DFT results

Experimentally, GdF3 (Pnma) has a formation enthalpy of -404 kcal/mol (298 K). SevenNet-l3i5 (machine-learned potential) predicts that GdF3 (Pnma) has a formation energy from the elements of -4.12 eV/atom.